First-principles data

Q: What does r2SCAN give for a P substitutional on O in c-indium(III) oxide (most stable configuration of each charge state) (remark: not checked against measurements)?
A: The relaxation volume (charge +1, Fermi level at the valence band top) is 16.1 Å³, the relaxation volume (charge +1, Fermi level at the conduction band bottom) is 21.5 Å³, the slope of the formation energy with tensile biaxial strain in the (001) plane (charge +1, Fermi level at the valence band top, minimum over orientations) is -277 meV/%, the slope of the formation energy with tensile biaxial strain in the (001) plane (charge +1, Fermi level at the valence band top, maximum over orientations) is 18 meV/%, the slope of the formation energy with tensile strain under uniaxial stress along [110] (charge +1, Fermi level at the valence band top, minimum over orientations) is -142 meV/% and the slope of the formation energy with tensile strain under uniaxial stress along [110] (charge +1, Fermi level at the valence band top, maximum over orientations) is 39 meV/%.

Task: estimate the DD-r²SCAN result for substitutional Sc in Si (silicon) (most stable configuration of each charge state).
Answer: relaxation volume (charge +1, Fermi level at the valence band top) 5.1 Å³, relaxation volume (charge +1, Fermi level at the conduction band bottom) 2.4 Å³, slope of the formation energy with tensile biaxial strain in the (001) plane (charge +1, Fermi level at the valence band top) -40 meV/%, slope of the formation energy with tensile strain under uniaxial stress along [110] (charge +1, Fermi level at the valence band top, minimum over orientations) -90 meV/% and slope of the formation energy with tensile strain under uniaxial stress along [110] (charge +1, Fermi level at the valence band top, maximum over orientations) 53 meV/%

Q: What does PBEsol give for In on Fe's site in bcc Fe (space group Im-3m) (remark: the same calculation in RPBE missed its lab check)?
A: The relaxation volume is 8.2 Å³, the slope of the formation energy with tensile biaxial strain in the (110) plane is -143 meV/% and the slope of the formation energy with tensile strain under uniaxial stress along [100] is -35 meV/%.

Q: What does r2SCAN give for a defect pair of the C vacancy and a P substitutional on C in 4H-silicon carbide (space group No. 186) (most stable configuration of each charge state) (remark: not checked against measurements)?
A: The relaxation volume (charge -1, Fermi level at the valence band top) is 10.9 Å³, the relaxation volume (charge -1, Fermi level at the conduction band bottom) is 10.5 Å³, the slope of the formation energy with tensile biaxial strain in the (001) plane (charge -1, Fermi level at the valence band top) is -140 meV/%, the slope of the formation energy with tensile strain under uniaxial stress along [100] (charge -1, Fermi level at the valence band top, minimum over orientations) is -184 meV/% and the slope of the formation energy with tensile strain under uniaxial stress along [100] (charge -1, Fermi level at the valence band top, maximum over orientations) is 9 meV/%.

Task: estimate the r2SCAN result for a defect pair of the Zn vacancy and the O vacancy in ZnO (zinc(II) oxide) (most stable configuration of each charge state) (remark: not checked against measurements).
Answer: relaxation volume (charge 0) 7.2 Å³, slope of the formation energy with tensile biaxial strain in the (001) plane (charge 0) -82 meV/% and slope of the formation energy with tensile strain under uniaxial stress along [100] (charge 0) -22 meV/%

Q: What does DD-r²SCAN give for O on P's site next to a vacancy of In in zinc-blende InP (space group F-43m) (in its lowest form at each charge)?
A: The relaxation volume (charge -2, Fermi level at the valence band top) is -32.8 Å³, the relaxation volume (charge -2, Fermi level at the conduction band bottom) is -60.8 Å³, the slope of the formation energy with tensile biaxial strain in the (001) plane (charge -2, Fermi level at the valence band top) is 132 meV/%, the slope of the formation energy with tensile strain under uniaxial stress along [110] (charge -2, Fermi level at the valence band top, minimum over orientations) is 43 meV/% and the slope of the formation energy with tensile strain under uniaxial stress along [110] (charge -2, Fermi level at the valence band top, maximum over orientations) is 88 meV/%.

Task: estimate the HSE06 result for C on Si's site next to interstitial H in alpha-quartz SiO2 (space group P3221) (in its lowest form at each charge) (remark: not checked against measurements).
Answer: relaxation volume (charge +1, Fermi level at the valence band top) -18.8 Å³, relaxation volume (charge +1, Fermi level at the conduction band bottom) -1.9 Å³, slope of the formation energy with tensile biaxial strain in the (001) plane (charge +1, Fermi level at the valence band top) 75 meV/%, slope of the formation energy with tensile strain under uniaxial stress along [100] (charge +1, Fermi level at the valence band top, minimum over orientations) 0 meV/% and slope of the formation energy with tensile strain under uniaxial stress along [100] (charge +1, Fermi level at the valence band top, maximum over orientations) 88 meV/%

Q: What does HSE06 give for Zn on Al's site next to a vacancy of N in wurtzite AlN (space group P63mc) (in its lowest form at each charge) (remark: not checked against measurements)?
A: The relaxation volume (charge +1, Fermi level at the valence band top) is 5.7 Å³, the relaxation volume (charge +1, Fermi level at the conduction band bottom) is 12.7 Å³, the slope of the formation energy with tensile biaxial strain in the (001) plane (charge +1, Fermi level at the valence band top) is -9 meV/%, the slope of the formation energy with tensile strain under uniaxial stress along [100] (charge +1, Fermi level at the valence band top, minimum over orientations) is -10 meV/% and the slope of the formation energy with tensile strain under uniaxial stress along [100] (charge +1, Fermi level at the valence band top, maximum over orientations) is 0 meV/%.

Q: What does DD-r²SCAN give for a P substitutional on Hf in monoclinic hafnia (space group No. 14) (most stable configuration of each charge state) (remark: not checked against measurements)?
A: The relaxation volume (charge +1, Fermi level at the valence band top) is 3.7 Å³, the relaxation volume (charge +1, Fermi level at the conduction band bottom) is 4.9 Å³, the slope of the formation energy with tensile biaxial strain in the (001) plane (charge +1, Fermi level at the valence band top) is 39 meV/% and the slope of the formation energy with tensile strain under uniaxial stress along [100] (charge +1, Fermi level at the valence band top) is -43 meV/%.

Task: estimate the r2SCAN result for N on O's site next to W on In's site in InGaZnO4 (space group P2/m) (with its cations ordered, in its lowest form at each charge) (remark: not checked against measurements).
Answer: relaxation volume (charge +2, Fermi level at the valence band top) 4.4 Å³, relaxation volume (charge +2, Fermi level at the conduction band bottom) 10.7 Å³, slope of the formation energy with tensile biaxial strain in the (001) plane (charge +2, Fermi level at the valence band top) 217 meV/% and slope of the formation energy with tensile strain under uniaxial stress along [100] (charge +2, Fermi level at the valence band top) 38 meV/%

Q: What does r2SCAN give for a Cu substitutional on Ru in RuSi (ruthenium monosilicide) (space group No. 221)?
A: The relaxation volume (216-site supercell) is -0.2 Å³, the distance from the defect atom to the nearest Si atom is 2.50 Å and the Bader charge of the Cu defect atom is -0.03 e.

Q: What does HSE06 give for interstitial B in beta-Si3N4 (space group P63/m) (in the lowest form on its migration path) (remark: a rival form or path lies close; not checked against measurements)?
A: The relaxation volume (charge -1, Fermi level at the valence band top) is 10.7 Å³ and the relaxation volume (charge -1, Fermi level at the conduction band bottom) is 8.5 Å³.

Q: What does RPBE give for a Be substitutional on Co in fluorite-type cobalt disilicide (remark: not checked against measurements)?
A: The relaxation volume is -0.7 Å³, the slope of the formation energy with tensile biaxial strain in the (001) plane is 5 meV/% and the slope of the formation energy with tensile strain under uniaxial stress along [100] is 2 meV/%.

Q: What does PBEsol give for a Mo substitutional on Cu in khatyrkite (copper dialuminide) (remark: not checked against measurements)?
A: The relaxation volume is 8.8 Å³, the slope of the formation energy with tensile biaxial strain in the (001) plane is -89 meV/% and the slope of the formation energy with tensile strain under uniaxial stress along [100] is -29 meV/%.

Q: What does PBEsol give for a Pt substitutional on Ni in beta-nickel monoaluminide (remark: not checked against measurements)?
A: The relaxation volume is 5.7 Å³, the slope of the formation energy with tensile biaxial strain in the (001) plane is -43 meV/% and the slope of the formation energy with tensile strain under uniaxial stress along [100] is -13 meV/%.

Q: What does PBEsol give for substitutional Zr in W (tungsten) (remark: this method missed its lab check)?
A: The relaxation volume is 3.9 Å³, the slope of the formation energy with tensile biaxial strain in the (110) plane is -91 meV/% and the slope of the formation energy with tensile strain under uniaxial stress along [100] is -35 meV/%.

Task: estimate the r2SCAN result for interstitial Co in rutile SnO2 (space group P42/mnm) (in the lowest form on its migration path) (remark: not checked against measurements).
Answer: relaxation volume (charge +2, Fermi level at the valence band top) 8.7 Å³ and relaxation volume (charge +2, Fermi level at the conduction band bottom) 25.8 Å³

Task: estimate the HSE06 result for a defect pair of the Ga vacancy and a Zn substitutional on Ga in monoclinic gallium(III) oxide (lowest-energy structure on the migration pathway) (remark: the pair may not be bound; a rival form or path lies close; not checked against measurements).
Answer: relaxation volume (charge -4, Fermi level at the valence band top) 9.5 Å³ and relaxation volume (charge -4, Fermi level at the conduction band bottom) -20.2 Å³

Q: What does DD-r²SCAN give for a defect pair of a H interstitial defect and an Al substitutional on Y in cubic yttria (most stable configuration of each charge state) (remark: not checked against measurements)?
A: The relaxation volume (charge +2, Fermi level at the valence band top) is -5.1 Å³ and the relaxation volume (charge +2, Fermi level at the conduction band bottom) is 4.2 Å³.

Q: What does r2SCAN give for a defect pair of the O vacancy and a Cl substitutional on O in m-zirconium dioxide (lowest-energy structure on the migration pathway) (remark: a rival form or path lies close; not checked against measurements)?
A: The relaxation volume (charge +1, Fermi level at the valence band top) is 1.0 Å³ and the relaxation volume (charge +1, Fermi level at the conduction band bottom) is 1.1 Å³.

Q: What does r2SCAN give for an In substitutional on Si in CoSi (cobalt monosilicide) (space group No. 198)?
A: The relaxation volume (216-site supercell) is 10.3 Å³, the distance from the defect atom to the nearest Co atom is 2.45 Å and the Bader charge of the In defect atom is 0.53 e.

Q: What does r2SCAN give for a defect pair of a H interstitial defect and a C substitutional on O in sapphire (aluminum oxide) (most stable configuration of each charge state) (remark: not checked against measurements)?
A: The relaxation volume (charge -1, Fermi level at the valence band top) is 8.1 Å³, the relaxation volume (charge -1, Fermi level at the conduction band bottom) is 0.1 Å³, the slope of the formation energy with tensile biaxial strain in the (001) plane (charge -1, Fermi level at the valence band top) is -268 meV/%, the slope of the formation energy with tensile strain under uniaxial stress along [100] (charge -1, Fermi level at the valence band top, minimum over orientations) is -99 meV/% and the slope of the formation energy with tensile strain under uniaxial stress along [100] (charge -1, Fermi level at the valence band top, maximum over orientations) is -89 meV/%.

Task: estimate the HSE06 result for a H interstitial defect in rutile germania (lowest-energy structure on the migration pathway) (remark: not checked against measurements).
Answer: relaxation volume (charge +1, Fermi level at the valence band top) 3.1 Å³ and relaxation volume (charge +1, Fermi level at the conduction band bottom) 11.6 Å³

Q: What does r2SCAN give for a H interstitial defect in CdTe (cadmium telluride) (lowest-energy structure on the migration pathway) (remark: not checked against measurements)?
A: The relaxation volume (charge +1, Fermi level at the valence band top) is 21.3 Å³ and the relaxation volume (charge +1, Fermi level at the conduction band bottom) is 34.0 Å³.